Computed values

Al3 Ru2 (I4/mmm), unsupported nanowire of diameter 0.63 nm with its axis along [100], made, 7 atoms per repeat, as Al4Ru3, 300 K, current along the wire by RPBE on rescaled r²SCAN geometries (remark: not checked against measurements; its moments gain little, and may vanish with more k-points) => Sharvin conductance at a Fermi-level offset of -0.2 eV 6.57 G₀, Sharvin conductance at a Fermi-level offset of -0.1 eV 5.21 G₀, Sharvin conductance at a Fermi-level offset of +0.1 eV 3.11 G₀, Sharvin conductance at a Fermi-level offset of +0.2 eV 3.00 G₀